DFT results

compound & system & method & remark & Fermi-contact hyperfine coupling a for silicon-29 [MHz] & anisotropic ²⁹Si hyperfine constant b (A∥ = a + 2b) [MHz] \\
\hline
Si & interstitial W atom (W$_{\mathrm{i}}$), charge +1, spin 1/2, about C3v symmetry, nucleus: Si with 4 Si at 2.35 to 2.37 Å, 5.93 Å from the atom with the most spin, mean of 3 alike & r2SCAN on HSE06 geometries & sensitive to the k-mesh; the isotropic part lacks core polarization & -7.46 & -1.27 \\